Q: What does r2SCAN give for tetragonal ScPt5Ge (P4/mmm)?
A: The average volume per atom is 16.1 Å^3/atom.

Task: estimate the r²SCAN+rVV10 result for In8Te12S3 (C2/c).
Answer: average volume per atom 32.3 Å^3/atom

Task: estimate the HSE06 result for trigonal MgZn2P2 (P-3m1).
Answer: calculated smallest direct gap 2.18 eV

Task: estimate the the study of a defect (r²SCAN, against HSE06's band edges, with one trapped carrier's self-interaction removed) result for strontium incorporated on the lanthanum sublattice in monoclinic La2O2(O2) (C2/m).
Answer: mid-gap defect formation energy in the most favourable chemical-potential limit -0.87 eV and mid-gap defect formation energy minimised over sites and allowed chemical potentials -0.87 eV

Q: What does r2SCAN give for the (11-23) surface of Fe8Ga (R-3)?
A: The specific surface energy is 2.42 J m⁻².

Task: estimate the r2SCAN result for tetragonal HfAs2 (P4/nmm).
Answer: density ρ 9.63 g/cm3, energy above the convex hull of competing phases 21 meV atom⁻¹, cohesive energy per atom 4.85 eV/atom and DOS at the Fermi level 0.34 per eV per atom

Q: What does r2SCAN give for monoclinic Hf3TiV8 (Cm)?
A: The density ρ is 8.43 g/cm3, the energy above the convex hull of competing phases is 56 meV atom⁻¹, the cohesive energy per atom is 5.04 eV/atom and the DOS at the Fermi level is 1.43 per eV per atom.

Q: What does the study of a defect (r²SCAN+rVV10, against HSE06's band edges) give for interstitial nickel in tetragonal Bi3O2Se3 (I4/mmm)?
A: The mid-gap defect formation energy in the most favourable chemical-potential limit is 1.27 eV and the midgap interstitial formation energy E_form relative to the elemental phase is 0.23 eV.

Task: estimate the RPA, on RPBE's structures result for the (011) surface of ScTi2N2 (Immm).
Answer: CO adsorption energy E_ads calculated within the random-phase approximation (RPA) -2.45 eV

Task: estimate the r²SCAN+rVV10 result for orthorhombic Ni8GaAs2 (Immm).
Answer: shear modulus 71 GPa and Young modulus 190 GPa

Task: estimate the PBEsol result for the neutral carbon vacancy in monoclinic TiNb5C6 (C2/m) (C-rich conditions).
Answer: formation energy E_f 0.11 eV

Task: estimate the r²SCAN+rVV10 result for the (1 1 0) surface of cubic Hf3Ni3Sb4 (I-43d) (NM calculation).
Answer: specific surface energy 1.60 J m⁻²

Q: What does r2SCAN give for rhombohedral Co3Al4 (R-3m)?
A: The average volume per atom is 12.7 Å^3/atom.

Task: estimate the the study of doping limits (r²SCAN, against HSE06's band edges) result for In10Sn2O19 (Cmc21).
Answer: E_F − E_V at the p-type doping limit 2.10 eV

Q: What does an optimally tuned hybrid (PBE-based) give for realgar (As4S4) (P21/c)?
A: The optimally tuned short-range exact-exchange fraction is 26.0 % and the spread of the Wannier function used for tuning is 2.11 Å².

Task: estimate the r2SCAN result for rhombohedral Li7Mg6 (R-3m).
Answer: ΔE_f -0.05 eV/atom

Task: estimate the r²SCAN+rVV10 result for rhombohedral Ca2PdZn (R3m).
Answer: ΔE_f -0.44 eV/atom

Q: What does HSE06 give for trigonal CsAsTeO6 (P312)?
A: The calculated E_g is 4.89 eV.

Task: estimate the r2SCAN result for tetragonal Zr3Sb (I-4).
Answer: ΔE_f -0.57 eV/atom

Task: estimate the G₀W₀@r²SCAN (with r²SCAN's spin-orbit coupling added) result for monoclinic AgGaTeSe (Cc).
Answer: calculated ΔE_g (direct minus fundamental, SOC-corrected G0W0) 0.00 eV

Task: estimate the r2SCAN result for orthorhombic CaNb2O4 (Pmma).
Answer: bulk modulus B 166 GPa

Q: What does r2SCAN give for orthorhombic TaRhGe (Pnma)?
A: The bulk modulus B is 236 GPa.

Task: estimate the r2SCAN result for the (0 0 1) surface of monoclinic Hf3ZrO (Cm) (remark: on the second side of (001), with the saddle 0.50 eV below the gas).
Answer: r2SCAN NH3(g) dissociative chemisorption barrier 0.00 eV

Q: What does r²SCAN+rVV10 give for rhombohedral Bi3AsTe3 (R3m)?
A: The ΔE_f is -0.17 eV/atom.